We ran r²SCAN+rVV10 on a vertical CF/HfNCl heterostructure of monolayers and found that its binding energy is 13.9 meV/Å² and its spacing is 2.94 Å. We ran r²SCAN+rVV10 on P6/mmm TaB2(10-12) on Pn-3m Ag2O(110) (remark: this method failed a lab check: work of separation) and found that its work of separation is 4.25 J/m². We ran HSE06 with spin-orbit coupling where it matters, at 300 K on CuPt-ordered GaAs0.5P0.5 (space group R3m) and found that its density-of-states mass of the electrons in HSE06 is 0.32 mₑ. We ran HSE06 + SOC on the MgS/Mg0.75Zn0.25S heterojunction, coherently strained to (001)-oriented GaAs and found that its electron barrier from the first layer into the second is -0.159 eV, its hole barrier from the first layer into the second is -0.319 eV, its calculated first layer's gap is 4.53 eV and its calculated second layer's gap is 4.06 eV. When a film of TiSi2(010) [Fddd] on Ba2SnO4(001) is calculated with r²SCAN+rVV10 (remark: this method failed a lab check: work of separation), the work of separation is 1.24 J/m². We ran r²SCAN+rVV10 with HSE06 band edges on Im-3m W(110) on Fd-3m La2Zr2O7(110) (remark: this method failed a lab check: a barrier's change between two metals on one substrate) and found that its electron barrier is 1.92 eV and its hole barrier is 3.63 eV. When Cu23Ag17 (space group P1) is calculated with r2SCAN, the bulk modulus is 127 GPa. We ran HSE06 + SOC on InP/In0.5Al0.5P on In0.75Al0.25P(001) and found that its electron barrier from the first layer into the second is 0.316 eV, its hole barrier from the first layer into the second is 0.268 eV, its calculated first layer's gap is 1.41 eV and its calculated second layer's gap is 1.99 eV. When a film of cubic ZnS(110) on CaF2(110), fit 2 is calculated with r²SCAN+rVV10, the work of separation is 0.390 J/m², the shortest distance across is 1.95 Å and the interface dipole is 2.20 eV. We ran r2SCAN on ZrO2 with a Ga3Be metal gate (remark: a learned potential made the glass) and found that its work function of the parted electrode is 4.12 eV and its unrelaxed work of separation is 1.52 J/m². We ran r²SCAN+rVV10 on a film of Cs2PbCl6(110) on AgLaOS(001), fit 2 and found that its shortest distance across is 2.49 Å and its interface dipole is 1.23 eV. We ran r²SCAN+rVV10 on a film of In(101) on Ta2C(01-11) and found that its work of separation is 2.25 J/m², its shortest distance across is 2.44 Å and its contact potential is -0.658 eV. We ran r2SCAN on La6CoPb2 (space group Fm-3m) and found that its net magnetic moment is 0.00 μB per atom. When a film of Ni(111) on X2 oxyorthosilicate-type Y2SiO5(001) is calculated with r²SCAN+rVV10, the spacing is 2.00 Å. We ran r²SCAN+rVV10 on a film of CoSi2(111) on Zr2Si(101) and found that its work of separation is 3.55 J/m², its shortest distance across is 2.40 Å and its contact potential is 1.89 eV. We ran r2SCAN on Al2O3 with an AlSi3 metal gate (remark: a learned potential made the glass) and found that its work function of the parted electrode is 4.45 eV and its unrelaxed work of separation is 2.02 J/m². When a film of InTe(100) on Y5Si3(10-10), fit 2 is calculated with r²SCAN+rVV10, the work of separation is 1.73 J/m², the shortest distance across is 2.89 Å and the contact potential is 1.24 eV. We ran r²SCAN+rVV10 with HSE06 band edges on a CuInTe2(110)/InAs(110) stack and found that its valence offset (film less substrate) is 0.179 eV and its conduction offset (film less substrate) is 0.719 eV. When a film of Cr5B3(001) on LiBr(100) is calculated with r²SCAN+rVV10 (remark: this method failed a lab check: work of separation), the work of separation is 0.854 J/m². When a SrCaSn(001)/WSe2(0001) stack is calculated with r²SCAN+rVV10 with HSE06 band edges, the valence offset (film less substrate) is 1.04 eV and the conduction offset (film less substrate) is 0.239 eV. We ran r²SCAN+rVV10 with HSE06 band edges on CH on BiClTe and found that its electron barrier from the lower sheet into the upper is 3.34 eV. We ran HSE06 + SOC on InAs0.625P0.375/InP on InAs0.25P0.75(001) and found that its electron barrier from the first layer into the second is 0.289 eV, its hole barrier from the first layer into the second is 0.318 eV, its calculated first layer's gap is 0.688 eV and its calculated second layer's gap is 1.30 eV. When InGaAs2(001) with a Zr5Si3 overlayer is calculated with r2SCAN, the interface energy is 0.0292 J/m². We ran r²SCAN+rVV10 on P4/nmm ThOS(001) on Pm-3m BaSnO3(100), fit 3 and found that its work of separation is 1.20 J/m², its shortest distance across is 2.04 Å and its interface dipole is 1.08 eV. When Pnma CuSbS2(001) on P4mm PbTiO3(100) is calculated with r²SCAN+rVV10, the work of separation is 0.549 J/m², the shortest distance across is 1.98 Å and the interface dipole is 0.462 eV. When a SrO(100)/PrN(100) stack is calculated with r²SCAN+rVV10 with HSE06 band edges (remark: 4f levels left out), the valence offset (film less substrate) is -2.58 eV and the conduction offset (film less substrate) is 1.78 eV. When P6/mmm La10Si8O3(10-10) on Fm-3m Pd(111) is calculated with r²SCAN+rVV10, the work of separation is 3.74 J/m², the shortest distance across is 2.34 Å and the contact potential is -2.35 eV. We ran r²SCAN+rVV10 on a film of PtS2(0001) on CuGaS2(101) and found that its work of separation is 0.404 J/m², its shortest distance across is 2.20 Å and its interface dipole is 0.0882 eV. We ran r²SCAN+rVV10 on a film of PbZrO3(100) on HoAuSn(110) and found that its work of separation is 1.10 J/m², its shortest distance across is 2.06 Å and its interface dipole is -0.631 eV. When a film of CaO2(001) on CsCuO(100) is calculated with r²SCAN+rVV10, the work of separation is 0.549 J/m², the shortest distance across is 2.34 Å and the interface dipole is 0.961 eV. We ran r²SCAN+rVV10 on a film of VH2(110) on YPtSb(110) (remark: this method failed a lab check: work of separation) and found that its work of separation is 2.01 J/m². We ran r²SCAN+rVV10 with HSE06 band edges on a RbBr(110)/rhombohedral Al2O3(01-12) stack and found that its valence offset (film less substrate) is 0.701 eV and its conduction offset (film less substrate) is -2.13 eV.